DFT results

When RhZn6 [Cmmm] is calculated with r2SCAN, the Rh 4d orbital occupancy per atom is 8.9, the barycentre of the filled part of the Rh 4d band referenced to the Fermi energy is -2.55 eV, the Zn 3d orbital occupancy per atom is 10 and the barycentre of the filled part of the Zn 3d band referenced to the Fermi energy is -7.56 eV. When Li3Fe3CrO8 [C2/m, monoclinic] is calculated with r²SCAN+U, the electron band mass is 4.60 m₀. We ran r2SCAN on LaMgCu4 [F-43m, cubic] and found that its ε_2^inter(3 eV) is 12 and its ε_2^inter(5 eV) is 6.8. We ran r²SCAN+rVV10 on NiCoS4 [P2/m, monoclinic] and found that its shear modulus of elasticity is 35.1 GPa, its modulus of elasticity is 90.4 GPa, its negative ratio of transverse to axial strain is 0.29, its mass density is 4.51 g cm⁻³, its bulk modulus (K) is 58.5 GPa and its universal elastic anisotropy index is 4.2. We ran r2SCAN on Y2Mo3Si4 [P21/c, monoclinic] and found that its stiffness coefficient c11 is 291 GPa, its stiffness coefficient c12 is 112 GPa, its stiffness coefficient c13 is 92.0 GPa, its stiffness coefficient c22 is 286 GPa, its stiffness coefficient c23 is 86.3 GPa and its stiffness coefficient c33 is 318 GPa. We ran r²SCAN+U on Bi2FeAlO6 [R3, rhombohedral] and found that its cell volume per atom is 11.9 A^3/atom. We ran r2SCAN on MnFeAl12 [Amm2] and found that its d ln M/d ln V is 11.7 and its bulk modulus (K) is 104 GPa. When Mg2Pt2Ga [C2/c] is calculated with r2SCAN, the reflectivity at 450 nm is 48 %, the reflectivity at 550 nm is 56 %, the reflectivity at 633 nm is 56 % and the reflectivity at 650 nm is 56 %.